First-principles data

| Compound | Symmetry | System | Functional | Shortest Ar-W distance [Å] | Shortest Ar-C distance [Å] |
|---|---|---|---|---|---|
| tungsten monocarbide (WC) | P-6m2, No. 187 | interstitial Ar, other low-energy position, Ar in place of a host C pushed off-site, Ar neighbors W ×6 and C ×8, Ar offset 0.17 Å from the nearest regular C lattice site | r2SCAN | 2.27 | 2.27 |